Computed values

- YRu<sub>2</sub>GeC in No. 63, La substituting for Y (La<sub>Y</sub>), doped with 16.7% lanthanum: DFT (PBEsol) density of states N(E) averaged over approximately E<sub>F</sub> ± 0.4 eV 0.614 states/eV per atom